Computed values

Formula  Space group  System  Theory  Remark  Result
α-phase Al<sub>2</sub>O<sub>3</sub>(0001), bare before modification, O replaced by 2 Cl, 5.1 per nm²  -  recoil ejection of AlCl from the surface, kick along the outward normal to the group fragment of 1 Al and 1 Cl as a whole with ligands that it shared with its neighbours, which has 2 Al-O, 2 Al-Cl and 1 Cl-Al bonds to the surface and whose Al lies 4.32 Å below the highest atom, 1.37 nm² cell at 0 K, one trajectory after a recoil of 9.972 eV, the departing fragment being the kicked atoms with any ligands that hung on them, less any that have broken away  r2SCAN molecular dynamics  may be off, as the trajectory didn't conserve energy well  perpendicular kinetic energy of the ejecting fragment, t = 172.34 fs 0.13 eV; perpendicular kinetic energy of the ejecting fragment, t = 583.57 fs 0.06 eV; perpendicular kinetic energy of the ejecting fragment, t = 643.56 fs 0.06 eV; perpendicular kinetic energy of the ejecting fragment, t = 709.56 fs 0.30 eV
In-Ga-Zn oxide (amorphous, 2:1:2 metal atomic ratio)  -  In atom (bonded to 5 O; 3.29 Å from the defect) at an O vacancy holding two H (charge +2; as one H on metal and a hydroxyl; the missing O was bonded to 1 In, 1 Ga and 1 Zn; nearest metals Ga at 1.7 Å, In at 2.3 Å, Zn at 2.4 Å, In at 3.3 Å and Zn at 3.4 Å)  HSE06 on r2SCAN geometries  such values missed their lab check, which had only other elements; a learned potential made the glass  quadrupole coupling constant C_Q of ¹¹⁵In 107 MHz
short-circuited Mo(110)/Pca2_1-Hf<sub>0.5</sub>Zr<sub>0.5</sub>O<sub>2</sub>(001)/Mo(110) heterostructure  -  8-cation-plane ordered alloy film, Mo (bcc) strained to match, abrupt contacts, up-polarized single-domain state, P vs. cubic fluorite, top contact with 1/2 added O per terminal cation  TASK on r2SCAN+rVV10 geometries  not checked against measurements  out-of-plane electric field E<sub>z</sub> inside the film (negative if antiparallel to P) 0.0 MV/cm
cyclo[CH<sub>2</sub>CH<sub>2</sub>CHCHCH<sub>2</sub>CHCHCH](ads) + O(ads) → cyclo[CH<sub>2</sub>CHCHCH<sub>2</sub>CHCHCHCH](ads) + OH(ads) on Rh(100)  -  -  harmonic transition-state theory on RPBE//rev-vdW-DF2  -  200 °C forward rate constant per site at unit coverages, log10(k/s⁻¹) 4.5; 300 °C forward rate constant per site at unit coverages, log10(k/s⁻¹) 5.9; 400 °C forward rate constant per site at unit coverages, log10(k/s⁻¹) 6.8; base-10 logarithm of the per-site reverse rate constant in s⁻¹ at 300 °C and unit coverages 1.2
Mo(110) slab with a p(2×1) array of O adatoms in threefold-coordinated hollows (½ monolayer)  -  C atom (bonded to 3 H and C; one of 4 alike) of intact adsorbed Si(OEt)4, adsorption density 0.89 nm⁻²  r2SCAN ΔSCF on r2SCAN+rVV10 geometries  not checked against measurements; at best metastable, as a reacted form is lower; the hole is probably overscreened in this small cell  core-level C 1s binding-energy shift (relative to C bonded to 3 H and C in gaseous Si(OEt)4, after adding the adsorbate-free surface's work function) -0.15 eV; final-state (screening) part of the C 1s shift (relative to C bonded to 3 H and C in gaseous Si(OEt)4, after adding the adsorbate-free surface's work function) -1.28 eV
Al at the coincidence interface of Cu(111) with two sheets of 2H-MoS2  -  one solute atom per 1.04 nm², matched at 19:12 surface cells, rotated by 6.6°, MoS2 strained by -0.2% and -0.2%  rev-vdW-DF2  not checked against measurements; an idealized interface, with no sites tried inside the MoS2  ΔE<sub>seg</sub> for the most stable segregation site, bulk Cu substitutional reference (negative = attractive) 0.07 eV
cubic ordered Mg<sub>0.25</sub>Zn<sub>0.75</sub>Se  P-43m  Ge<sub>Zn</sub> defect, alloy with ordered site occupancies  r2SCAN  -  Bader charge of the Ge atom in charge state +2 1.08 e; Bader charge of the Ge atom in charge state +1 0.84 e; Bader charge of the Ge atom in charge state 0 0.73 e
amorphous In-Zn oxide (In:Zn = 1:2)  -  H atom (neighbours Zn at 1.69 Å (which has 4 O), Zn at 1.71 Å (3 O), Zn at 2.15 Å (4 O); nearest O at 2.67 and 2.73 Å) at an O vacancy holding one H (charge +1; as H on metal; the missing O was bonded to 1 In and 3 Zn; nearest metals Zn at 1.7 Å, Zn at 2.0 Å, Zn at 2.3 Å, In at 2.8 Å and In at 3.1 Å)  HSE06 on r2SCAN geometries  such values missed their lab check, which had only other elements; a learned potential made the glass; includes a lasting rearrangement of the glass; the sign means little, as η is near 1  ²H quadrupolar coupling constant (C_Q) -0.045 MHz; η<sub>Q</sub> 0.92